crystal & symmetry & system & functional & remark & result \\
\hline
the gas-phase dissociation AsH(OiPr)2 → As(OiPr)2 + H & - & - & r²SCAN-D4//ωB97X-D3(BJ) & not checked against measurements & D_0 2.81 eV \\
gallium zinc oxide (amorphous, 1 Ga per 1 Zn) & - & O atom (bonded to 2 Ga and 2 Zn; 3.36 Å from the defect) at an O vacancy holding one H (charge +1; as H on metal; the missing O was bonded to 1 Ga and 2 Zn; nearest metals Zn at 1.7 Å, Zn at 2.0 Å, Ga at 2.9 Å, Ga at 3.0 Å and Ga at 3.4 Å) & r2SCAN & such values missed their lab check; a learned potential made the glass & ¹⁷O quadrupole coupling C_Q (eQV_zz/h) 2.82 MHz; η$_Q$ 0.41 \\
Al(CH$_3$CH(CH$_3$)O)(CH$_3$)Cl + HCl → Al(CH$_3$CH(CH$_3$)O)Cl$_2$ + CH$_4$ (gas phase) & - & - & transition-state theory with Eckart tunneling on r²SCAN-D4//ωB97X-D3(BJ) & the same calculation in ωB97M-V missed its lab check on rates & log₁₀[k$_∞$(100 °C)/(cm³ molec⁻¹ s⁻¹)] -13.7; log₁₀[k$_∞$(200 °C)/(cm³ molec⁻¹ s⁻¹)] -13.6; log₁₀[k$_∞$(300 °C)/(cm³ molec⁻¹ s⁻¹)] -13.5; log₁₀[k$_∞$(400 °C)/(cm³ molec⁻¹ s⁻¹)] -13.5 \\
indium zinc oxide (amorphous, 1 In per 3 Zn) & - & O atom (bonded to 4 Zn; 3.03 Å from the defect) at an O vacancy holding one H (charge +1; as H on metal; the missing O was bonded to 1 In and 3 Zn; nearest metals Zn at 2.0 Å, Zn at 2.1 Å, In at 2.4 Å, Zn at 2.8 Å and Zn at 3.4 Å) & r2SCAN & not checked against measurements; a learned potential made the glass; without the cell's charged background, about 0.2 eV higher per unit of positive charge; with the core hole its sign may differ & initial-state O 1s core-level shift (CLS) from the mean O binding energy in the defect-free film 0.02 eV; initial-state chemical shift of the O 1s XPS binding energy from the same atom's defect-free value -0.09 eV \\
SiH4 adsorbed on Si-terminated Mo3Si(110) precovered with 3.7 PF3 per nm² & - & 1.35 nm² cell & optB88-vdW//rev-vdW-DF2 & the same calculation in rev-vdW-DF2 missed its lab check on clean surfaces; the layer rearranges into a higher form than its reference, and a lower one may exist & E$_{ads}$ (negative if bound) -0.91 eV; change in adsorption energy relative to the clean surface (positive = weaker binding) 0.34 eV \\
Ag at the Rh(111)/TiN(111) coincidence interface with Ti-terminated TiN & - & one solute atom per 1.00 nm², with TiN strained -0.4% and -0.4% to fit a 16:13 surface-cell match at 13.9° rotation & RPBE & not checked against measurements; an idealized interface, with no sites tried inside the TiN & E$_{seg}$ at the most favorable segregation site, relative to a substitutional site in bulk Rh (negative if bound) -0.32 eV \\
indium zinc oxide (amorphous, 2 In per 1 Zn) & - & In atom (neighbours O at 2.12, 2.13, 2.15 and 2.18 Å; H at 1.79 Å; nearest metal Zn at 3.09 Å; 1.79 Å from the defect) at an O vacancy holding one H (charge +1; as H on metal; the missing O was bonded to 2 In and 1 Zn; nearest metals Zn at 1.8 Å, In at 2.1 Å, In at 2.6 Å, In at 3.7 Å and Zn at 3.8 Å) & LAK ΔSCF on r²SCAN geometries & not checked against measurements; a learned potential made the glass; includes a lasting rearrangement of the glass; without the cell's charged background, about 0.2 eV higher per unit of positive charge & In 3d core-level binding energy shift relative to the In average in the defect-free film 0.17 eV \\
HfZrO4 & Pc & Al on Zr's site next to Ti on Hf's site, an ordered alloy, in its lowest form at each charge & r2SCAN & not checked against measurements & trace of the relaxation volume tensor for q = -2, E$_F$ at the VBM -0.8 Å3; ΔV$_{rel}$ (q = -2, E$_F$ = E$_C$) -5.0 Å3 \\